Simulation summary

Formula, Symmetry, System, Theory, Calculated band gap [eV]
WSeTe, No. 164, (0001) in-plane biaxial strain of +2%, GW (G0W0 from PBE), 0.88